First-principles data

We ran HSE on oxygen-vacancy–nitrogen complex near the interface of an amorphous SiO$_{2}$ film on amorphous InGaZnO$_{4}$ (at a depth of 6.4 Å in amorphous InGaZnO$_{4}$ from interface 1) (remark: one site in one model; shallow levels aren't counted; includes a wider rearrangement of the stack) and found that its q(E$_{F}$ = E$_{VBM}$), a-InGaZnO$_{4}$ is 4 e and its equilibrium charge state at E$_{F}$ = E$_{C}$ in a-InGaZnO$_{4}$ is -1 e.
We ran TASK on oxygen-vacancy–nitrogen complex near the interface of an amorphous Al$_{2}$O$_{3}$ film on amorphous InGaZnO$_{4}$ (at a depth of 6.4 Å in amorphous InGaZnO$_{4}$ from interface 1) (remark: one site in one model; shallow levels aren't counted; the passivant doesn't stay bonded at the defect; includes a wider rearrangement of the stack) and found that its q(E$_{F}$ = E$_{VBM}$), a-InGaZnO$_{4}$ is 4 e and its equilibrium charge state at E$_{F}$ = E$_{C}$ in a-InGaZnO$_{4}$ is -1 e.
We ran TASK on O interstitial near the amorphous HfO$_{2}$/amorphous InGaZnO$_{4}$ interface (0.5 Å into the amorphous HfO2 from interface 1, bonded to 1 O + 1 Zn at charge +2, bonded to 1 Hf + 1 In + 1 Zn at charge -2) (remark: one site in one model; shallow levels aren't counted; includes a wider rearrangement of the stack; the defect moves or rebonds away from this site; its depth differs with its charge) and found that its q(E$_{F}$ = E$_{VBM}$), a-InGaZnO$_{4}$ is 0.00 e and its equilibrium charge state at E$_{F}$ = E$_{C}$ in a-InGaZnO$_{4}$ is -2 e.